We ran r²SCAN+rVV10 on a surface Si atom (bonded to 3 Si, and to Zr of the adsorbate; 0.2 Å below the adsorbate-free surface's top heavy atom) beside intact adsorbed ZrCp(NMe2)3 on bare Si(100), with buckled dimers (p(2×2)) (coverage 0.85 per nm²) (remark: partly dissociated, with a bond stretched by over 18%) and found that its shortest bond length Si-Si is 2.34 Å, its longest bond length Si-Si is 2.38 Å and its bond length Si-Zr (to the adsorbate) is 3.10 Å.